First-principles data

| Formula | Space group | Method | Maximum local magnetic moment [μ_B] | Spontaneous magnetization [T] | Lowest energy among non-FM spin configurations, referenced to FM [meV per magnetic atom] |
|---|---|---|---|---|---|
| BiFeO<sub>4</sub> | No. 109 | r2SCAN+U | 3.99 | 0.00 | -104 |